{"formula": "Cu2ZnI4", "sg": "P-42m", "case": "Ga replacing Zn, 1 in 4", "xc": "LDA", "total spin moment per cell [Bohr magnetons]": 0.924, "max. atomic spin moment ms [Bohr magnetons]": 0.158}
{"formula": "Ag2Cu4As2Se3S5", "sg": "Cm", "xc": "PBEsol", "formation energy per atom [eV per atom]": -0.15}
{"formula": "Ta4Ir5", "sg": "I4/mmm", "case": "Ag replacing Ir (next to 6 Ir and 6 Ta), 1 in 15", "xc": "optPBE-vdW", "remark": "doubtful: it includes the strain energy of another functional's geometry", "substitutional energy [eV]": 2.45}
{"formula": "Fe2Pt (001) surface", "sg": "I41/amd", "case": "11.3 Å film", "xc": "EV93", "work function Φ [eV]": 4.19}
{"formula": "ruthenium monoboride", "case": "(10-10)-oriented slab, about 12 Å thick, with Ga for the outermost B", "xc": "MS0", "work function Φ [eV]": 4.19}
{"formula": "Sn2Sb2Te5", "sg": "P-3m1", "case": "Ge substituting for Sb, 1 in 8", "xc": "MACE-MPA-0 (machine-learned potential)", "remark": "doubtful: it includes the strain energy of another functional's geometry", "substitutional energy [eV]": 0.12}
{"formula": "Zr2TaGe6", "sg": "C222", "case": "(001) surface, 13.9 Å film", "xc": "r2SCAN+rVV10", "work function Φ [eV]": 3.71}
{"formula": "Sc2Pt3Sn (10-10) surface", "sg": "P-3m1", "case": "11.9 Å film", "xc": "r2SCAN+SOC", "work function Φ [eV]": 4.06}
{"formula": "Si2CGe (110) surface", "sg": "Fmm2", "case": "6.5 Å film", "xc": "TASK", "IP [eV]": 4.82}
{"formula": "Ge5SSe3Te (11-20) surface", "sg": "R3m", "case": "7.9 Å film", "xc": "BLYP", "IP [eV]": 4.62}
{"formula": "FeSeS", "sg": "P213", "case": "(001) surface, 11.0 Å film", "xc": "HSE12", "IP [eV]": 6.30}
{"formula": "ZrAgAl", "case": "(100)-oriented slab, about 11 Å thick, with Cu for the outermost Ag", "xc": "PBEsol", "electronic density of states near the Fermi level (within about 0.2 eV) [states/eV per atom]": 0.759}
{"formula": "HfSn3S7Se", "sg": "R3m", "case": "Sb substituting for Sn, 1 in 12", "xc": "r2SCAN", "lattice constant a [Å]": 7.458, "c-axis length [Å]": 18.04, "average bond length at the dopant site (6 nearest neighbors) [Å]": 2.630, "per-atom volume change ΔV/V0 [%]": 0.158}
{"formula": "Ag2Cr2SiS6", "sg": "C2/m", "case": "Br substituting for S (3-fold site), 1 in 18", "xc": "SCAN+rVV10", "remark": "not the ground state", "total spin moment per cell [Bohr magnetons]": 17, "max. atomic spin moment ms [Bohr magnetons]": 2.845}
{"formula": "ZrNbO4", "sg": "C2/m", "case": "(001) surface, 19.2 Å film", "xc": "r2SCAN", "remark": "doubtful: a missing or small moment may come from starting with too little spin, or none", "E_surf [J/m2]": 0.76}
{"formula": "NaAg3Al2B2S8", "sg": "C2", "xc": "r2SCAN", "remark": "doubtful: the cell and its end members may not have kept one structure", "E_mix (ref. Ag2AlBS4 and Na2AlBS4, both I-4) [meV atom⁻¹]": 16.92}
{"formula": "BeZnS2 (010) surface", "sg": "Pmn21", "case": "14.5 Å film", "xc": "PET-OMat-S (machine-learned potential)", "E_surf [J/m2]": 0.47}
{"formula": "V4GaGeC2", "sg": "P-6m2", "xc": "PET-MAD-S 1.6 (machine-learned potential)", "elastic modulus C44 [GPa]": 143.4, "ν (Hill average)": 0.207, "longitudinal acoustic velocity (polycrystalline average) [km s⁻¹]": 6.804, "transverse wave speed cT in a polycrystalline solid [km s⁻¹]": 4.137, "Debye temperature ΘD from the average sound velocity [K]": 597.5}
{"formula": "MoGeSi (100) surface", "sg": "P4/nmm", "case": "6.8 Å film", "xc": "r2SCAN", "nearest-neighbor distance averaged over all atoms [Å]": 2.507, "separation of the film's two opposite outermost atomic planes [Å]": 5.215, "minimum atomic pair distance r_min [Å]": 2.422}
{"formula": "B8 baria", "xc": "r2SCAN+rVV10", "average volume per atom [Å3/atom]": 20.2}
{"formula": "La3CoGa3Ge2 (10-10) surface", "sg": "P-62m", "case": "6.2 Å film", "xc": "MACE-MPA-0 (machine-learned potential)", "E_surf [J/m2]": 0.83}
{"formula": "Ge2Si", "sg": "P31m", "case": "Al replacing Si, 1 in 12", "xc": "r2SCAN", "theoretical largest gap near EF [eV]": 0.296, "theoretical gap between the highest occupied and lowest unoccupied levels [eV]": 0.000}
{"formula": "Cu3Au-type TaIr3", "case": "In replacing Ir, 1 in 24", "xc": "MS-PBEl", "remark": "doubtful: it includes the strain energy of another functional's geometry", "substitutional energy [eV]": 2.05}
{"formula": "MgSnFeF6", "sg": "C2", "xc": "HSE06", "theoretical gap between the highest occupied and lowest unoccupied levels [eV]": 3.721, "max. atomic spin moment ms [Bohr magnetons]": 3.555}
{"formula": "Pd9AuSn2", "sg": "P4/mmm", "case": "neutral Pd monovacancy (site 1 of 4), 24-atom cell", "xc": "r2SCAN", "average nearest-neighbor outward relaxation at the defect site [Å]": -0.026, "max. displacement of host atoms [Å]": 0.043}
{"formula": "selenium monosulfide", "sg": "P212121", "case": "Sb replacing S (site 2 of 2), 1 in 16", "xc": "r2SCAN-L", "theoretical largest gap near EF [eV]": 0.789, "theoretical gap between the highest occupied and lowest unoccupied levels [eV]": 0.179}
{"formula": "NiAgCu4", "sg": "P-3m1", "xc": "EAM (force field)", "K0 [GPa]": 118}
{"formula": "CaBi (10-10) surface", "sg": "P63/mmc", "case": "16.8 Å film", "xc": "HSE06", "theoretical VBM–CBM gap [eV]": 0.00}
{"formula": "KAg3ZrS4", "sg": "P-43m", "xc": "r2SCAN", "ν (Hill average)": 0.414, "longitudinal acoustic velocity (polycrystalline average) [km s⁻¹]": 3.306, "transverse wave speed cT in a polycrystalline solid [km s⁻¹]": 1.264, "Debye temperature ΘD from the average sound velocity [K]": 141.7}
{"formula": "MnFe5Co6", "sg": "Immm", "xc": "r2SCAN+rVV10", "electronic density of states near the Fermi level (within about 0.4 eV) [states/eV per atom]": 0.259, "spin polarisation of the electronic states near the Fermi level [%]": 5.89, "max. atomic spin moment ms [Bohr magnetons]": 3.441}
{"formula": "Cs2N3Cl", "sg": "P4/mbm", "xc": "r2SCAN", "formation energy per atom [eV per atom]": -0.90}
{"formula": "Sc4Cu2ZnAl", "sg": "R-3m", "case": "(11-20) surface, 11.6 Å film", "xc": "PBEsol", "theoretical VBM–CBM gap [eV]": 0.00}